Computed values

1. BaIrO2 (Cmcm), (010)-plane biaxial strain: +1%: r2SCAN+SOC density of states within about 0.2 eV of the Fermi energy 0.412 states/eV per atom, E_strain 1.862 meV per atom, average in-plane stress (tensile positive) 1.630 GPa
2. NiAgCuAl (Pmmm): LAK density of states within about 0.2 eV of the Fermi energy 0.410 states/eV per atom, avg. Fermi velocity vF 6.082 10⁵ m/s